Within harmonic transition-state theory on rev-vdW-DF2, the reaction CH$_3$* + O* → CH$_2$* + OH* on the Ru(0001) surface (remark: this method missed its lab check on barriers) is found to have a log10 of the forward rate constant in s⁻¹ (200 °C, per site at unit coverages) of -1.6, a log10 of the forward rate constant in s⁻¹ (300 °C, per site at unit coverages) of 1.0, a log10 of the forward rate constant in s⁻¹ (400 °C, per site at unit coverages) of 2.8 and a log10 of the backward rate constant in s⁻¹ (300 °C, per site at unit coverages) of 5.1.
C$_2$H$_4$(ads) → CH$_2$CH(ads) + H(ads) on the Rh(111) surface was studied in harmonic transition-state theory on RPBE//rev-vdW-DF2, where its log10 of the forward rate constant in s⁻¹ (200 °C) equals 7.2, its log10 of the forward rate constant in s⁻¹ (300 °C) equals 8.0, its log10 of the forward rate constant in s⁻¹ (400 °C) equals 8.7, its log10 of the backward rate constant in s⁻¹ (300 °C, per site at unit coverages) equals 8.5 and its log10 of the reaction probability per collision from the gas (300 °C) equals -3.9.
Within harmonic transition-state theory on RPBE//rev-vdW-DF2, MoO(CH$_3$)Cl$_2$(ads) → MoO(CH$_3$)Cl(ads) + Cl(ads) on the Mo(110) surface (remark: a bond is so stretched that an adsorbate may be little more than its pieces) is found to have a log10 of the forward rate constant in s⁻¹ (200 °C) of 10.7, a log10 of the forward rate constant in s⁻¹ (300 °C) of 11.0 and a log10 of the forward rate constant in s⁻¹ (400 °C) of 11.2.
Si$_2$H$_6$* → SiH$_3$SiH$_2$* + H* on Si-terminated C54-TiSi$_2$(111) with 10.3 Cl/nm² preadsorbed (1.36 nm² cell) was studied in harmonic transition-state theory on rev-vdW-DF2 (remark: this method missed its lab check on clean surfaces' barriers; the surface itself rearranges; the layer rearranges into a lower form than its reference; an adsorbed state may be short-lived; it may split as it lands; the layer has a lower arrangement that the search missed; the barrier may be too high, as the path starts above the reactants' lowest state; counts from the reactant's rearranged layer; the top may be too high, as its layer is in a higher form than the reactant's; may include a further rebuilding of the surface), where its log10 of the forward rate constant in s⁻¹ (200 °C) equals -3.9, its log10 of the forward rate constant in s⁻¹ (300 °C) equals -1.2 and its log10 of the forward rate constant in s⁻¹ (400 °C) equals 0.7.
the reaction Ir(C2H4)2(Cp)* → Ir(cyclo[CCHCHCHCH])(C2H4)2* + H* on Ir(111) was studied in harmonic transition-state theory on rev-vdW-DF2 (remark: this method missed its lab check on barriers; the barrier may be too low, as DFT didn't follow the whole path; no saddle, as the path falls straight to the products), where its log10 of the forward rate constant in s⁻¹ (200 °C) equals 12.7, its log10 of the forward rate constant in s⁻¹ (300 °C) equals 12.8, its log10 of the forward rate constant in s⁻¹ (400 °C) equals 12.9, its log10 of the backward rate constant in s⁻¹ (300 °C, per site at unit coverages) equals -11.2 and its log10 of the reaction probability per collision from the gas (300 °C) equals 0.0.